Computed values

formula & symmetry & theory & remark & ΔH_f [eV atom⁻¹] \\
\hline
monoclinic HgCd2SeTeS & C2 & GGA-PBEsol & doubtful: it relaxed to a cell whose proportions differ from the given one's by over 8% & -0.40 \\
monoclinic ordered CsNa0.5Li0.5ZnO2 & Cm & r²SCAN+rVV10 & - & -1.58 \\